Simulation summary

We ran r2SCAN ΔSCF on HSE06 geometries on a Si atom (bonded to 4 O at 1.59 to 1.82 Å; 2.9 Å from the defect's centre; 6.1 Å into the amorphous SiO2 from the other interface) at an O vacancy (charge +2; 4.6 Å into the amorphous SiO2 from the interface) in a stack of orthorhombic Hf0.5Zr0.5O2(100)/amorphous SiO2 stack (remark: atoms' shifts narrowly missed their lab check; one small model of the interface; the alloy is an ordered stand-in; atoms move off their sites; the frozen core made Si's shifts 12% too large in test molecules; not converged with the cell's size) and found that its silicon 2p binding energy minus its average over the interior of the amorphous SiO2 lacking the defect is 1.48 eV.
We ran HSE06 ΔSCF on r2SCAN geometries on C on Si's site next to vanadium (V, which isn't a vacancy) on Si's site in 4H-SiC [P63mc] (4H polytype, charge +1, on the Si site with 4 C at 1.88 to 1.89 Å and the Si site with 4 C at 1.89 to 1.90 Å, atom: Si with 4 C at 1.87 to 1.92 Å, 3.0 Å from the defect) (remark: such values missed their lab check; the frozen core may make Si's shifts 10 to 20% too large) and found that its Si 2p core-level shift relative to the same site in the perfect crystal is 0.49 eV and its Si 2p core-level binding energy shift relative to the average over Si sites in the perfect crystal is 0.47 eV.
When the selenium-platinum pair (Se_Si–Pt_Si) in diamond cubic elemental silicon [Fd-3m] (charge +2, atom: Si with 3 Si at 2.33 to 2.35 Å and 1 Se at 2.46 Å, 2.5 Å from the defect) is calculated with PBEsol ΔSCF on r2SCAN geometries (remark: such values missed their lab check; one k-point can split like atoms by about 0.3 eV; the frozen core may make Si's shifts 10 to 20% too large; less sure, as charge may have moved towards the hole), the Si 2p BE shift vs. pristine crystal is 1.14 eV.
We ran PBEsol ΔSCF on HSE06 geometries on a Si atom (bonded to 1 O at 1.65 Å and 3 N at 1.72 to 1.76 Å; 3.0 Å from the defect's centre; 1.8 Å into the amorphous Si3N4 from the interface) at an N dangling bond (backed by two Si) with Se in place of the N (charge 0; 4.2 Å into the amorphous Si3N4 from the interface) in a stack of SiO2 film on Si3N4 (remark: atoms' shifts narrowly missed their lab check; one small model of the interface; the frozen core made Si's shifts 12% too large in test molecules) and found that its silicon 2p binding energy minus its average over the interior of the amorphous Si3N4 lacking the defect is 0.34 eV, its initial-state (IS) core-level shift ΔE_IS of Si 2p, with the mean binding energy inside the defect-free amorphous Si3N4 taken as zero is 0.12 eV and its core-hole relaxation contribution to the Si 2p chemical shift vs. the defect-free a-Si3N4 interior average is 0.22 eV.
We ran PBEsol ΔSCF on HSE06 geometries on a Si atom (bonded to 4 Si at 2.37 to 2.43 Å; 2.9 Å from the defect's centre; 2.1 Å into the Si from the interface) at interstitial H (charge -1; 1.0 Å into the Si from the interface) in a stack of Si4O5N2 on Si(001) (remark: atoms' shifts narrowly missed their lab check; one small model of the interface; a bond of the stack has broken; the frozen core made Si's shifts 12% too large in test molecules) and found that its Si 2p binding energy shift with respect to the average in the interior of defect-free silicon is -0.37 eV, its initial-state contribution to the Si 2p core-level shift relative to the mean line position inside the defect-free Si is -0.36 eV and its ΔBE(Si 2p), final-state term, w.r.t. mean line inside defect-free Si is -0.01 eV.
When a Si atom (bonded to 1 H at 1.67 Å, 3 Si at 2.34 Å and 1 Ge at 2.59 Å; bonded to the added H; 7.8 Å into the Si0.75Ge0.25 from the other interface) at interstitial H (charge -1; 7.7 Å into the Si0.75Ge0.25 from the interface) in a stack of coherently strained Si on Si0.75Ge0.25(001) is calculated with r2SCAN ΔSCF on HSE06 geometries (remark: atoms' shifts narrowly missed their lab check; one small model of the interface; the frozen core made Si's shifts 12% too large in test molecules), the ΔE_B(Si 2p) with respect to the mean E_B inside the Si0.75Ge0.25 without the defect is -0.42 eV.
When a Si atom (bonded to 4 O at 1.58 to 1.84 Å; 3.2 Å from the defect's centre; 5.9 Å into the amorphous SiO2 from the other interface) at an O vacancy (charge +2; 4.6 Å into the amorphous SiO2 from the interface) in a stack of SiO2-covered 4H-SiC(1-100) is calculated with PBEsol ΔSCF on HSE06 geometries (remark: atoms' shifts narrowly missed their lab check; one small model of the interface; atoms move off their sites; a final state kept from drawing electrons into an empty level; the frozen core made Si's shifts 12% too large in test molecules; includes this model's interface dipole; not converged with the cell's size), the ΔBE(Si 2p) vs. the interior average of defect-free 4H-SiC is 4.56 eV and the Si 2p binding energy shift due to initial-state effects, relative to the line averaged over the 4H-SiC interior before the defect is introduced is 3.08 eV.
We ran r2SCAN ΔSCF on HSE06 geometries on a Si atom (bonded to 2 H at 1.48 to 1.49 Å, 1 O at 1.64 Å and 1 Ge at 2.39 Å; bonded to the added H; 0.1 Å into the amorphous SiO2 from the Si0.75Ge0.25/SiO2 interface at the channel's lower face) at interstitial H (charge +1; 1.4 Å into the amorphous SiO2 from the Si0.75Ge0.25/SiO2 interface at the channel's lower face) in a stack of HfO2/SiO2 on Si0.75Ge0.25(001) strained to Si (remark: atoms' shifts narrowly missed their lab check; one small model of the interface; the alloy is an ordered stand-in; not converged with the cell's size; the frozen core made Si's shifts 12% too large in test molecules) and found that its Si 2p core-level shift (CLS) referenced to the same atom in the defect-free cell is 0.24 eV.
When a Si atom (bonded to 4 O at 1.59 to 1.68 Å; 2.8 Å from the defect's centre; 3.6 Å into the amorphous SiO2 from the interface) at an O vacancy (charge +2; 2.9 Å into the amorphous SiO2 from the interface) in a stack of a-SiO2 on a-InGaZnO4 (model 2) is calculated with HSE06 ΔSCF (remark: atoms' shifts narrowly missed their lab check; one small model of the interface; includes a wider rearrangement of the stack; atoms move off their sites; the frozen core made Si's shifts 12% too large in test molecules), the silicon 2p binding energy minus its average over the interior of the amorphous SiO2 lacking the defect is 1.04 eV.
When a Si atom (bonded to 1 F at 1.61 Å and 3 Si at 2.33 to 2.37 Å; bonded to the added F; 0.6 Å into the Si from the interface) at a Si dangling bond (backed by three Si, a model of the Pb1 centre) with added F (charge 0; at the interface) in a stack of nitrided SiO2/Si(001) is calculated with HSE06 ΔSCF (remark: atoms' shifts narrowly missed their lab check; one small model of the interface; the frozen core made Si's shifts 12% too large in test molecules), the Si 2p core-level shift (CLS) referenced to the same atom in the defect-free cell is 1.02 eV.
When a Si atom (bonded to 3 O at 1.62 to 1.64 Å and 1 Si at 2.32 Å; 1.4 Å from the defect's centre; 6.7 Å into the amorphous SiO2 from the other interface) at an O vacancy (charge 0; 6.2 Å into the amorphous SiO2 from the interface) in a stack of amorphous SiO2 with a monoclinic HfO2(001) overlayer is calculated with HSE06 ΔSCF (remark: atoms' shifts narrowly missed their lab check; one small model of the interface; the frozen core made Si's shifts 12% too large in test molecules), the Si 2p core-level shift (CLS) referenced to the same atom in the defect-free cell is -0.76 eV.
When a Si atom (bonded to 4 N at 1.69 to 1.81 Å; 1.7 Å from the defect's centre; 3.0 Å into the amorphous Si3N4 from the interface at the N face (000-1) of GaN) at an N vacancy (charge +3; 4.0 Å into the amorphous Si3N4 from the interface at the N face (000-1) of GaN) in a stack of Si3N4 on the polar faces of GaN is calculated with HSE06 ΔSCF (remark: atoms' shifts narrowly missed their lab check; one small model of the interface; the frozen core made Si's shifts 12% too large in test molecules), the Si 2p core-level shift (CLS) referenced to the same atom in the defect-free cell is 2.14 eV.